Calculations on CH2 adsorbed on the Rh(211) surface with rev-vdW-DF2 yield a shortest bond from adsorbate C to surface Rh of 2.01 Å and a C-H bond length within the adsorbate of 1.10 Å.

With rev-vdW-DF2, we obtain for cyclo-CH2CH2CH2CH2CH adsorbed on the Al/Rh-terminated RhAl(110) surface a shortest bond from adsorbate C to surface Rh of 2.23 Å and a longest C-C bond length within the adsorbate of 1.55 Å.